When Ta(NH)Br3 on N-terminated ε-TaN(10-11) is calculated with rev-vdW-DF2 (remark: some starts fell apart, so it may be short-lived), the net Bader charge of the adsorbate is -0.79 e, the adsorption-induced work function change at a coverage of one adsorbate per 1.12 nm² is 0.47 eV and the highest harmonic wavenumber of the adsorbate is 3221 1/cm.
When oxygen trapped by the nickel vacancy in NiAl (nickel monoaluminide) (Pm-3m, no. 221) (oxygen with 4 Al and 1 Ni in its coordination shell) is calculated with r²SCAN (remark: not checked against measurements), the E_b of interstitial O to the vacancy (no ZPE, E_b > 0 for attraction) is 1.52 eV and the ZPE-corrected binding energy of interstitial oxygen to the vacancy (positive for attraction) is 1.54 eV.
We ran r²SCAN on lanthanum-doped wurtzite AlN (8.33% of cation sites) ((0001) film, equibiaxial strain +2%, one SQS realization, cell contents Al44La4N48) (remark: the same calculation in r2SCAN+rVV10 missed its lab check) and found that its electromechanical coupling coefficient k_t² is 10.2 %.
When an O atom (bonded to 2 Ga and 2 Zn at 1.83 to 2.16 Å) in a-InGaZnO (In:Ga:Zn = 3:2:1) (pristine structure from quench run 1) is calculated with r²SCAN (remark: such values missed their lab check; a learned potential made the glass), the ¹⁷O quadrupolar coupling constant C_Q is -3.12 MHz and the electric field gradient asymmetry parameter is 0.28.
When clean RuAl(110) with adsorbed CHF3 (non-dissociative adsorption, θ = 1.00 nm⁻²) is calculated with r²SCAN+rVV10, the surface deformation energy is 0.00 eV, the energy cost of distorting the adsorbate from its free geometry to its adsorbed geometry is 0.01 eV, the interaction term of the adsorption energy, with adsorbate and surface in their deformed geometries is -0.29 eV, the E_ads,nl (nonlocal dispersion part of the adsorption energy) is -0.17 eV, the ΔZPE of adsorption is 0.01 eV and the highest harmonic vibrational frequency of the adsorbate is 3043 1/cm.
We ran LAK on r²SCAN geometries on an In atom (bonded to 5 O at 2.10 to 2.29 Å) in a-InGaO (In:Ga = 1:1) (pristine structure from quench run 3) (remark: such values missed their lab check, which had only other elements; a learned potential made the glass) and found that its ¹¹⁵In quadrupolar coupling constant C_Q is 398 MHz.
We ran harmonic transition-state theory on RPBE//rev-vdW-DF2 on Co(CH2CHCH2)(a) → Co(CH2CHCH)(a) + H(a) on the Si-terminated (111) face of CoSi2 and found that its 200 °C forward rate constant, log10(k/s⁻¹) is -2.1, its 300 °C forward rate constant, log10(k/s⁻¹) is 0.3, its 400 °C forward rate constant, log10(k/s⁻¹) is 2.1 and its lg(k_rev/s⁻¹) at 300 °C, site-normalised, unit coverages is 5.0.
We ran optB88-vdW on rev-vdW-DF2 geometries on an ordered monolayer of the sulfonic acid C10H5F17O3S (R-SO3H → RSO3* + H*, R = 1H,1H,2H,2H-perfluorodecyl, H* on a surface anion) on bare (111) surface of Cu2O (Γ = 2.15 molecules nm⁻², 2/cell) (remark: not checked against measurements; a non-stoichiometric surface may be more stable; includes a rearrangement of the surface) and found that its monolayer formation energy per molecule from the uncoated substrate and the vapor (negative values favorable) is -3.26 eV.
When Ca2Pt2Ge (C2/c) (r2SCAN structure, axes b < c < a) is calculated with HSE06 + Boltzmann transport with a constant mean free path (remark: not checked against measurements), the transverse orbital magnetoresistance ratio averaged over three axes for field times mean free path of 100 T nm is 2.0 %, the transverse orbital magnetoresistance ratio averaged over three axes for field times mean free path of 1000 T nm is 55 %, the longitudinal orbital magnetoresistance Δρ/ρ at Bℓ = 100 T nm, averaged over three axes is 1.3 % and the longitudinal orbital magnetoresistance Δρ/ρ at Bℓ = 1000 T nm, averaged over three axes is 32 %.
We ran r²SCAN+rVV10 on the reaction Ru(EtCp)2 → C14H17Ru* + H* (by C-H scission, on the surface's metal atoms; Ru(EtCp)2 = bis(ethylcyclopentadienyl)ruthenium) on bare TiN(100) slab (cell footprint 1.16 nm²) (remark: not checked against measurements) and found that its energy of the adsorbed products relative to the separated reactants, with surface annealing is -0.68 eV.
We ran rev-vdW-DF2 on the H-transfer step from adsorbed CHCHCHO to the Cu(111) surface, CHCHCHO* → CHCHCO* + H* (remark: this method missed its lab check) and found that its activation energy from the adsorbed reactant is 0.88 eV.
We ran harmonic transition-state theory on optB88-vdW//rev-vdW-DF2 on MoOF3* dissociation to MoOF2* + F* on O/Mo(110) with 10.7 O atoms/nm² (1.12 nm² of surface per periodic cell) (remark: the same calculation in rev-vdW-DF2 missed its lab check on clean surfaces' barriers; the layer rearranges into a higher form than its reference, and a lower one may exist; an adsorbed state may be short-lived; the layer has a lower arrangement that the search missed) and found that its lg(k_rev/s⁻¹) at 300 °C, site-normalised, unit coverages is 5.2.
We ran r²SCAN ΔSCF on r²SCAN+rVV10 geometries on a Si atom (bonded to 4 C) of intact adsorbed SiMe4 on clean (111) surface of rhodium (areal coverage of 1.01 per square nanometer) (remark: not checked against measurements) and found that its initial-state part of the Si 2p3/2 shift (relative to Si bonded to 4 C in gaseous SiMe4, after adding the adsorbate-free surface's work function) is 1.01 eV.
We ran optB88-vdW//r²SCAN+rVV10 on methoxo(methyl)bis(methylcyclopentadienyl)hafnium adsorbed on a full inhibitor layer of acetic acid (bound by AcOH + NH2* → C2H3O2* + NH3; 4.3 per nm²), less one molecule per cell, on a-Si3N4 with 4.3 NH2/nm² and 4.3 NH/nm² (cell footprint 1.16 nm²) (remark: not checked against measurements; one patch of a glass that a learned potential made; the slab has a lower form) and found that its E_ads of the molecule (negative = bound) is -1.34 eV.
When the aqueous cleavage of the Si-O bond of Si(OSiH3)2(SiH3)-OSiH3 (a cluster model of silicon's native oxide) by water (helped by H3PO4) (explicit solvation by 3 further H2O, 1 mol dm⁻³ etchant, associative mechanism as an alternative to the lowest route found) is calculated with ωB97M-V/C-PCM//B3LYP-D4 (remark: this method missed its lab check), the maximum Gibbs energy rise from the reactants or any minimum to a later transition state at 25 °C is 103.8 kJ mol⁻¹.
When an ordered monolayer of the sulfonic acid C8H18O3S (R-SO3H → RSO3* + ½ H2, R = octyl) on (110) face of bare tungsten (Γ = 4.72 molecules nm⁻², 1/cell) is calculated with optB88-vdW on rev-vdW-DF2 geometries (remark: not checked against measurements; noisy by about 0.05 eV), the work function of the bare surface is 5.07 eV.
When an O atom (neighbours Ga at 1.92 Å (which has 4 O), In at 2.23 Å (4 O), In at 2.23 Å (6 O); 3.18 Å from the defect) at an O vacancy holding one H (charge 0; as H on metal; the missing O was bonded to 1 In and 2 Ga; nearest metals In at 1.5 Å, Ga at 1.8 Å, Zn at 2.3 Å, Ga at 2.8 Å and Zn at 3.7 Å) in a-InGaZnO (In:Ga:Zn = 1:2:1) is calculated with HSE06 on r²SCAN geometries (remark: a learned potential made the glass; this form is never the stable one in HSE06), the spin-up minus spin-down s-electron count in the atomic PAW sphere is 0.005 electrons and the atomic p spin population (PAW sphere) is 0.086 electrons.
We ran r²SCAN on the complex formed by an Al substitutional on Ga and a Zn-on-Ga antisite defect (AlGa–ZnGa) in InGaZnO4 (indium gallium zinc oxide) (P2/m, no. 10) (Ga and Zn ordered in rows, charge -1, atom: O with 3 Zn at 1.94 to 1.98 Å and 1 Al at 1.95 Å, 2.0 Å from the defect) and found that its net Bader charge on O in the ground state is -1.38 e and its Bader charge difference Δq of O (defective minus pristine crystal) is -0.08 e.
We ran harmonic transition-state theory on rev-vdW-DF2 on the surface reaction cyclo[C(CH2CH3)(SiI2)CHCHCHCH]* → cyclo[C(CH2CH3)(SiI)CHCHCHCH]* + I* on a δ-Ni2Si(100) surface terminated by Ni (axes chosen so that b < a < c) (remark: this method missed its lab check on barriers) and found that its 200 °C forward rate constant, log10(k/s⁻¹) is 10.3, its 300 °C forward rate constant, log10(k/s⁻¹) is 10.6, its 400 °C forward rate constant, log10(k/s⁻¹) is 10.9 and its lg(k_rev/s⁻¹) at 300 °C, site-normalised, unit coverages is 5.0.
When tetragonal (P42/nmc) ZrO2 with Y on 6.25% of the cation sites, Gd on 6.25% of the cation sites and compensating vacancies on 3.12% of the O sites (stress-free, one quasi-random Zr28Y2Gd2O62 cell) is calculated with r²SCAN+rVV10, the mean Z* of Y is 3.98 e, the mean Z* of Zr is 5.39 e, the mean Z* of Gd is 4.05 e and the mean Z* of O is -2.69 e.
When a surface Al atom (bonded to 4 N, and to Mg of the adsorbate; 0.9 Å below the adsorbate-free surface's top heavy atom) beside intact adsorbed MgCp2 on clean (10-10) surface of AlN (areal coverage of 1.08 per square nanometer) is calculated with HSE06 ΔSCF on r²SCAN+rVV10 geometries (remark: its lab check passed, but had no case like this; partly dissociated, with a bond stretched by over 18%), the Al 2p3/2 relative binding energy (substrate line set to zero) is -0.09 eV.
When an unsupported 6-cation-layer (001) slab cleaved from ferroelectric o-ZrO2 (Pca21) ([001] polar axis, two-sided NH3 adsorption, 1 per side per 27 Å² cell, sides defined by the as-cut polarization) is calculated with r²SCAN+rVV10 (remark: not checked against measurements; the film left that phase as it relaxed, and what it became depends on the search; sensitive to the arrangement of H), the E_vac(P+ face) − E_vac(P− face) is 0.00 eV.
When NH3/Ir(111) with 1.2 EtCp nm⁻² preadsorbed (1.61 nm² of surface per periodic cell) is calculated with optB88-vdW//rev-vdW-DF2 (remark: the same calculation in rev-vdW-DF2 missed its lab check on clean surfaces), the chemisorption or physisorption energy (negative if bound) is -1.02 eV.
When an adlayer of TiCp on Si-terminated C49-TiSi2(021) (axes a < c < b) (1.9 nm² of surface per periodic cell) is calculated with r²SCAN+rVV10//rev-vdW-DF2 (remark: not checked against measurements; may be too high, as it was run without spin), the average formation energy per adsorbate at a coverage of 3.7 nm⁻², relative to bulk Ti and gas-phase CH4 and H2 is 4.06 eV and the average formation energy per adsorbate at a coverage of 4.2 nm⁻², relative to bulk Ti and gas-phase CH4 and H2 is 4.26 eV.
When the gas-phase dissociative electron attachment e⁻ + AlH2F → AlHF + H⁻ is calculated with PBE0-D3(BJ)//ωB97X-D3(BJ) (remark: not checked against measurements), the E_th (thermochemical, 0 K) is 2.79 eV.
When an O atom (neighbours Zn at 1.95 Å (which has 4 O), In at 2.04 Å (4 O), In at 2.11 Å (6 O); 3.3 Å from the defect) at an O vacancy (charge +1; the missing O was bonded to 2 In and 1 Ga; nearest metals Ga at 1.8 Å, In at 2.0 Å, In at 2.9 Å, In at 3.3 Å and Zn at 3.3 Å) in a-InGaZnO (In:Ga:Zn = 3:1:1) is calculated with LAK on r²SCAN geometries (remark: not checked against measurements; a learned potential made the glass; this form is never the stable one in HSE06), the isotropic hyperfine interaction constant of the ¹⁷O nucleus is -36.7 MHz, the smallest-magnitude ¹⁷O A-tensor principal component is -28.5 MHz, the oxygen-17 principal hyperfine parameter A of intermediate magnitude is -28.9 MHz and the largest-magnitude principal value of the ¹⁷O hyperfine tensor is -52.8 MHz.
We ran r²SCAN-D4/SMD//B3LYP-D4 with no outer waters on the aqueous conversion of [Hf(NO3)(OH)3(H2O)3] (capped octahedral, singlet, ligand bound by 1 O) to [Hf(NO3)(OH)3(H2O)] (octahedral, singlet, ligand bound by 2 O) (balanced by liquid water; ligand, in any protonation state: nitrate) (remark: not checked against measurements) and found that its standard Gibbs free energy change at 25 °C is -13.5 kJ mol⁻¹.
When the γ-line for a rigid shift of 1/2[1-10] on the (111) plane of BeSe (beryllium selenide) (F-43m, no. 216) (on the shuffle plane) is calculated with HSE06 on r²SCAN geometries (remark: not checked against measurements), the γ_us (normal relaxation only) is 1470 mJ/m².
We ran DD-PBE0 on HSE06 geometries on the complex formed by a vacant In site and a vacant O site (VIn–VO) in bixbyite diindium trioxide (charge 0, spin 1/2, on the In site with 6 O at a mean 2.19 Å, about C1 symmetry, nucleus: In with 6 O at 2.09 to 2.22 Å, 2.17 Å from the atom with the most spin) (remark: this charge is never the stable one; the isotropic part lacks core polarization) and found that its ¹¹⁵In isotropic hyperfine constant is -103 MHz and its b(¹¹⁵In) (A∥ = a + 2b) is -2.95 MHz.
We ran r²SCAN+rVV10 on the reaction SiH2Cl2(g) + H* → SiH2Cl* + HCl(g) (exchange with a surface group; the two bonds swap partners) at a surface Si atom at a step's edge on hydrogen-terminated 4H-SiC (000-1) with bilayer-height steps (cell cross-section 2.62 nm² parallel to the surface) (remark: not checked against measurements; a higher saddle may lie on the way) and found that its E_a from the adsorbed state is 2.45 eV, its ΔE‡ measured from the infinitely separated reactants is 2.09 eV, its activation energy of the reverse reaction starting from the adsorbed products is 1.39 eV and its overall activation energy, largest rise from any state to a later one, with desorption included is 2.45 eV.
When the first transition state in the aqueous cleavage of the Si-Br bond of Si(SiH3)3-Br (a cluster model of silicon after a halogen's etch) by HF (1 further explicit water, etchant at 1 mol/L, associative path; at this point: Si-F forms and H transfer) is calculated with ωB97M-V/SMD//B3LYP-D4, the WBI of the Si–Br bond to the leaving group is 0.56, the IAO partial charge of the central Si is 0.25 e, the IAO charge on the leaving Br is -0.51 e and the Si-F WBO (bond being formed) is 0.21.
We ran ωB97M-V/SMD//B3LYP-D4 on Si–O bond cleavage in Si(OH)2F-OSiH3 (SiO2 cluster model) by HO2⁻ in aqueous solution with the anion's O–O bond left intact (3 extra explicit H2O, [etchant] = 1 M, associative pathway) (remark: this method missed its lab check) and found that its maximum Gibbs energy rise from the reactants or any minimum to a later transition state at 25 °C is 66.1 kJ mol⁻¹, its log10 of the reaction rate per bond in 1/s from the Eyring equation at 25 °C with 1 M etchant is 1.2 and its log10 of the bimolecular Eyring rate constant per bond (L mol⁻¹ s⁻¹, 25 °C, dilute limit) is 5.9.